When Pr₃Mg₂Pd₆ in Im3̄m, no. 229 is calculated with r2SCAN meta-GGA (remark: 4f moments left out), the net spin moment is 0.05 μB/atom. When LaLuSe₃ in Cmcm, no. 63 is calculated with r2SCAN meta-GGA, the net spin moment is 0.00 μB/atom. We ran VASP (PBEsol) on WS₂ containing 10^19.5 Nb atoms/cm³, grown at 700 °C and anion richness 0.7 (0 = anion-poor, 1 = anion-rich) (remark: an upper limit) and found that its log₁₀ of the charge carried by compensating defects in e per cm³ is 12. We ran r2SCAN meta-GGA on MoS2: monolayer MoS2 with 1 Mo and 2 S removed, structure 1920d6 and found that its net change in energy since the start is -0.25 eV. When Y(TeO₃)F in P2₁/m, no. 11 is calculated with HSE06 hybrid DFT, the calculated band-gap energy is 4.42 eV. We ran r2SCAN meta-GGA on MgNiSi (011) in Pnma, no. 62 (no spin) and found that its surface energy σ is 1.49 J/m2. When Cs₂Pd₃Hg₄Tl in R3̄m, no. 166 is calculated with r2SCAN meta-GGA, the net spin moment is 0.00 μB/atom. We ran r2SCAN meta-GGA on PrNiGe₃ in I4mm, no. 107 (remark: 4f moments left out) and found that its net spin moment is 0.00 μB/atom. When Cu₃Zn₂S₄ in Pm, no. 6 is calculated with DFT (PBEsol), the net spin moment is 0.00 μB/atom. When HfSnS3 in Pnma is calculated with r²SCAN+rVV10, the formation energy per atom is -1.30 eV atom⁻¹. When potassium incorporated on the barium sublattice in BaHgO₂ in R3̄m, no. 166 is calculated with the study of a defect (r²SCAN, against HSE06's band edges, with one trapped carrier's self-interaction removed), the formation energy of the defect with the Fermi level at mid-gap, under growth conditions that favour it is 0.56 eV. When USb₂O₆ (001) in C2/m, no. 12 is calculated with r²SCAN+rVV10, the surface energy σ is 0.29 J/m2. When NaTe₂O₄Cl in P4/mmm, no. 123 is calculated with QSGW, the minimum direct band gap (QSGW) is 3.67 eV. When lithium-doped SnS with a dopant concentration of 10^18.5 cm⁻³, annealed at 250 °C after growth at 350 °C, an anion share of 1 and a hydrogen partial pressure of 10^−2 bar is calculated with our DFT code (r²SCAN) (remark: hydrogen from H2 or its compound with the anion, whichever gives it the lower chemical potential), the log₁₀ of the valence-band hole concentration in cm⁻³ is 19.63, the log10 of the solubility limit in cm⁻³ is 20.27 and the chemical-potential supersaturation is -0.353 eV. We ran r2SCAN meta-GGA on Si: the Si(001) surface with 3 Ge and 1 Si added, structure a57764 and found that its net change in energy since the start is -0.98 eV. When TlBiCl₆ in R3, no. 146 is calculated with optB86b-vdW, the density ρ is 4.42 g/cm3 and the formation energy with respect to competing phases is 4 meV/atom.